{"formula": "GeSbTe2Cl", "sg": "R3m", "xc": "r2SCAN+rVV10", "mean atomic volume [Å³ per atom]": 29.3}